Cd2InVAs4 in I-4 by PET-OMAD-S (machine-learned potential) → average volume per atom 25.9 Å^3/atom